Calculations on Ba4YBi2TaO12 (space group Cm) with G0W0@r²SCAN yield a minimum vertical gap from one-shot GW before the excitonic correction of 2.83 eV.
With G0W0@r²SCAN, we obtain for tetragonal BaO2 (space group I4/mmm) a minimum vertical gap from one-shot GW before the excitonic correction of 4.72 eV.
With G0W0@r²SCAN, we obtain for MoO3 (space group P4mm) (gap: G0W0) a minimum vertical gap from one-shot GW before the excitonic correction of 1.87 eV.
Calculations on hexagonal In3Nd2O9Y (space group P63cm, no. 185) (gap: G0W0) with G0W0@r²SCAN (remark: 4f levels left out) yield a minimum vertical gap from one-shot GW before the excitonic correction of 4.25 eV.
Calculations on monoclinic N5Na (space group C2/c, no. 15) (gap: G0W0) with G0W0@r²SCAN yield a minimum vertical gap from one-shot GW before the excitonic correction of 10.03 eV.